{"formula": "unmodified copper (100)", "case": "ordered monolayer of the sulfonic acid C12H26O3S (R-SO3H → RSO3* + ½ H2, R = dodecyl)", "xc": "rev-vdW-DF2", "remark": "not checked against measurements; a small difference, which magnifies errors", "ΔE per added molecule (3.94 → 4.51 molecules/nm², ΔE < 0 favorable) [eV]": -2.7, "ΔE per added molecule (4.51 → 5.26 molecules/nm², ΔE < 0 favorable) [eV]": -0.4}
{"formula": "methylated a-SiO2 representing SiOCH, with surface densities of 2.8 nm⁻² for Si-CH3 and 1.4 nm⁻² for OH", "case": "inhibitor layer of acetylacetone (enol) (bound by Hacac + OH* → C5H7O2* + H2O), 1.45 nm² cell", "xc": "rev-vdW-DF2//r²SCAN+rVV10", "remark": "r2SCAN+rVV10 missed its lab check on layers' densities and losses; another form might fill its gaps; one patch of a glass that a learned potential made; the slab may have a lower form; this layer may not form", "coverage-dependent reaction energy per added molecule (0 to 0.7 molecules per nm²) [eV]": 0.04, "coverage-dependent reaction energy per added molecule (0.7 to 1.4 molecules per nm²) [eV]": 1.33}